DFT results

underdense amorphous InGaZnO₄ of density 5.24 g/cm³, Zn atom (bonded to 4 O; 3.59 Å from the defect) at an O vacancy holding one H (charge -1; as H on metal; the missing O was bonded to 2 In and 1 Zn; nearest metals In at 1.5 Å, In at 1.8 Å, Zn at 2.1 Å, Ga at 3.3 Å and Zn at 3.5 Å)
functional: LAK on r2SCAN geometries
remark: such values missed their lab check; a learned potential made the glass; it may ionize in a larger cell; metals trap two of the electrons, and in HSE06 such forms are almost never as stable as charge +1
⁶⁷Zn quadrupole coupling constant (C_Q): 24.7 MHz

amorphous In-Zn-O with In:Zn = 1:1, Zn atom (bonded to 4 O; 3.66 Å from the defect) (the lower in coupling of 2 such) at an O vacancy holding one H (charge -1; as H on metal; the missing O was bonded to 1 In and 2 Zn; nearest metals Zn at 1.7 Å, Zn at 1.9 Å, In at 2.1 Å, Zn at 3.3 Å and Zn at 3.5 Å)
functional: r²SCAN
remark: such values missed their lab check; a learned potential made the glass; it may ionize in a larger cell; metals trap two of the electrons, and in HSE06 such forms are almost never as stable as charge +1
⁶⁷Zn quadrupole coupling constant (C_Q): -20.5 MHz
quadrupolar asymmetry parameter ηQ: 0.24

amorphous In-Ga-Zn oxide (In:Ga:Zn = 1:2:1), Zn atom (neighbours O at 1.98, 2.01, 2.10 and 2.38 Å; H at 1.78 Å; nearest metal Ga at 3.11 Å; 1.78 Å from the defect) at an O vacancy with one H 2.3 Å away (charge -1; as H on metal; the missing O was bonded to 1 In, 2 Ga and 1 Zn; the metals nearest to the vacant site are Ga at 1.6 Å, In at 1.7 Å, Ga at 2.5 Å, Zn at 2.6 Å and In at 3.7 Å)
functional: LAK on r2SCAN geometries
remark: such values missed their lab check; a learned potential made the glass; metals trap two of the electrons, and in HSE06 such forms are almost never as stable as charge +1
⁶⁷Zn quadrupole coupling constant (C_Q): -11.0 MHz
quadrupolar asymmetry parameter ηQ: 0.68

amorphous mixed oxide of indium, gallium and zinc in the atomic proportions 2:1:3, Zn atom (bonded to 4 O; 2.80 Å from the defect) at interstitial H (charge -1; as H on metal; nearest metals Zn at 1.6 Å, Zn at 1.7 Å, Zn at 2.8 Å, Zn at 2.8 Å and Ga at 3.0 Å)
functional: r²SCAN
remark: such values missed their lab check; a learned potential made the glass; usually not the lowest form at this charge
⁶⁷Zn quadrupole coupling constant (C_Q): 23.8 MHz
quadrupolar asymmetry parameter ηQ: 0.84

amorphous Ga-Zn-O with Ga:Zn = 1:5, Zn atom (bonded to 4 O at 1.96 to 2.16 Å), defect-free, melt-quenched sample 6
functional: LAK on r2SCAN geometries
remark: such values missed their lab check; a learned potential made the glass
⁶⁷Zn quadrupole coupling constant (C_Q): 18.8 MHz

amorphous Ga-Zn oxide (Ga:Zn = 1:2), Zn atom (bonded to 3 O; to 4 O without the defect; 2.66 Å from the defect) at an O vacancy holding one H (charge +1; as H on metal; the missing O was bonded to 4 Zn; nearest metals Zn at 1.7 Å, Zn at 2.0 Å, Zn at 2.2 Å, Zn at 2.7 Å and Zn at 3.2 Å)
functional: LAK on r2SCAN geometries
remark: such values missed their lab check; a learned potential made the glass
⁶⁷Zn quadrupole coupling constant (C_Q): 42.1 MHz

amorphous mixed oxide of indium, gallium and zinc in the atomic proportions 4:2:3, Zn atom (bonded to 4 O; to 5 O without the defect; 2.50 Å from the defect) at an O vacancy holding one H (charge -1; as H on metal; the missing O was bonded to 1 In, 1 Ga and 1 Zn; nearest metals Ga at 1.8 Å, Zn at 2.5 Å, In at 2.6 Å, Zn at 3.0 Å and In at 3.5 Å)
functional: LAK on r2SCAN geometries
remark: such values missed their lab check; a learned potential made the glass; it may ionize in a larger cell; metals trap two of the electrons, and in HSE06 such forms are almost never as stable as charge +1
⁶⁷Zn quadrupole coupling constant (C_Q): 48.9 MHz

amorphous In-Zn-O with In:Zn = 1:5, Zn atom (bonded to 4 O; 2.35 Å from the defect) (the lower in coupling of 2 such) at interstitial H (charge -1; as a hydroxyl; nearest metals Zn at 2.3 Å, Zn at 2.3 Å, Zn at 2.6 Å, In at 2.6 Å and In at 2.6 Å)
functional: HSE06 on r2SCAN geometries
remark: such values missed their lab check; a learned potential made the glass; metals trap two of the electrons, and in HSE06 such forms are almost never as stable as charge +1
⁶⁷Zn quadrupole coupling constant (C_Q): -30.9 MHz

amorphous In-Zn-O with In:Zn = 1:2, Zn atom (bonded to 4 O; 3.83 Å from the defect) at an O vacancy holding two H (charge 0; as two H on metals; the missing O was bonded to 2 In and 2 Zn; nearest metals In at 2.1 Å, Zn at 2.2 Å, Zn at 2.4 Å, In at 2.8 Å and Zn at 3.0 Å)
functional: HSE06 on r2SCAN geometries
remark: such values missed their lab check; a learned potential made the glass; includes a lasting rearrangement of the glass
⁶⁷Zn quadrupole coupling constant (C_Q): -16.6 MHz

amorphous In-Zn-O with In:Zn = 1:3, Zn atom (bonded to 5 O; 3.36 Å from the defect) at an O vacancy holding two H (charge 0; as two H on metals; the missing O was bonded to 3 In and 1 Zn; nearest metals In at 1.7 Å, Zn at 2.3 Å, In at 2.4 Å, In at 2.7 Å and In at 3.6 Å)
functional: LAK on r2SCAN geometries
remark: such values missed their lab check; a learned potential made the glass
⁶⁷Zn quadrupole coupling constant (C_Q): 24.5 MHz

amorphous mixed oxide of indium, gallium and zinc in the atomic proportions 2:1:2, Zn atom (bonded to 4 O; 2.74 Å from the defect) at interstitial H (charge -1; as H on metal; nearest metals In at 1.8 Å, In at 2.0 Å, Zn at 2.4 Å, Zn at 2.7 Å and In at 3.2 Å)
functional: HSE06 on r2SCAN geometries
remark: such values missed their lab check; a learned potential made the glass; usually not the lowest form at this charge
⁶⁷Zn quadrupole coupling constant (C_Q): -22.7 MHz

amorphous mixed oxide of indium, gallium and zinc in the atomic proportions 1:1:4, Zn atom (bonded to 4 O; 2.19 Å from the defect) at an O vacancy (charge +2; the missing O was bonded to 4 Zn; nearest metals Zn at 1.9 Å, Zn at 2.0 Å, Zn at 2.2 Å, Zn at 2.5 Å and Zn at 3.4 Å)
functional: LAK on r2SCAN geometries
remark: such values missed their lab check; a learned potential made the glass; includes a lasting rearrangement of the glass
⁶⁷Zn quadrupole coupling constant (C_Q): 31.7 MHz